{"formula": "interface between SiO2 and Si(001) in model 4", "case": "Si dangling bond (backed by three Si, a centre of the Pb family) near the interface, z = 1.3 Å into Si, with z = 0 at interface 1", "xc": "HSE06", "remark": "one site in one model; this method failed its lab check", "E_t − E_v (0/-1), Si [eV]": 0.99, "distance of the (0/-1) trap level below E_C of Si [eV]": 0.14, "(0/-1) charge transition level above the a-SiO2 VBM [eV]": 4.39, "energy from the 0/-1 transition level up to the amorphous SiO2 CBM [eV]": 3.08}
{"formula": "a Si dangling bond (backed by two N and one O) with P in place of the Si near the interface of Si4O5N2 on Si(001)", "case": "4.1 Å into the amorphous Si4O5N2 from interface 1", "xc": "HISS", "remark": "one site in one model; one charge is only metastable; includes a wider rearrangement of the stack; the same calculation in HSE06 missed its lab check", "E_t − E_v (0/-1), Si [eV]": 2.41}
{"formula": "an N dangling bond (backed by two Si) near the interface of Si3N4 on Si(001)", "case": "0.4 Å into the amorphous Si3N4 from interface 1", "xc": "HSE06", "remark": "one site in one model; the defect moves or rebonds away from this site; this method missed its lab check", "E_t − E_v (+1/0), Si [eV]": 0.29, "E_t − E_v (0/-1), Si [eV]": 0.58}
{"formula": "silicon dangling bond with back bonds to two silicon atoms and one oxygen atom near the interface of HfO2/nitrided SiO2 on (001) silicon", "case": "0.4 Å deep in Si, interface 1, top SiO2/Si(001) interface", "xc": "HISS", "remark": "one site in one model; one charge is only metastable; the same calculation in HSE06 failed its lab check", "E_t − E_v (0/-1), Si [eV]": 1.48}
{"formula": "O vacancy near an interface of the Hf0.5Zr0.5O2/SiO2/Si(001) stack", "case": "1.7 Å into the amorphous SiO2 from interface 3, the second interface of SiO2 with Hf0.5Zr0.5O2, at a site bonded to 2 Si", "xc": "r2SCAN", "remark": "one site in one model; one charge is only metastable; not converged with the cell's size; the same calculation in HSE06 missed its lab check", "E_t − E_v (+2/0), Si [eV]": -0.29}
{"formula": "Si dangling bond (backed by two Si and one O) with P in place of the Si near the interface of Al2O3 on Si(001)", "case": "0.6 Å deep in Si, interface 1, top Al2O3/Si(001) interface", "xc": "HSE06", "remark": "one site in one model; this method missed its lab check", "E_t − E_v (0/-1), Si [eV]": 0.65}
{"formula": "interstitial H near the HfO2/Si(001) interface", "case": "2.2 Å into the amorphous HfO2 from interface 1, the upper (001) face of Si against HfO2, bonded to 1 O at charge +1, bonded to 1 Hf + 1 Si at charge -1", "xc": "TASK", "remark": "one site in one model; one charge is only metastable; its depth differs with its charge; the same calculation in HSE06 missed its lab check", "E_t − E_v (+1/-1), Si [eV]": 1.10}
{"formula": "interstitial H near the interfaces of the Si(001)/SiO2/ZrO2 stack", "case": "upper (001) Si/SiO2 face, interface 1, 6.5 Å into Si, bonded to 2 Si (charge +1) or 1 Si (charge -1)", "xc": "HSE06", "remark": "one site in one model; a metastable level; its depth differs with its charge; this method missed its lab check", "E_t − E_v (+1/0), Si [eV]": 0.91, "distance of the (+1/0) trap level below E_C of Si [eV]": 0.22, "(+1/0) charge transition level above the a-SiO2 VBM [eV]": 4.89, "energy from the +1/0 transition level up to the amorphous SiO2 CBM [eV]": 2.58, "(+1/0) charge transition level above the a-ZrO2 VBM [eV]": 4.02, "energy from the +1/0 transition level up to the amorphous ZrO2 CBM [eV]": 1.05}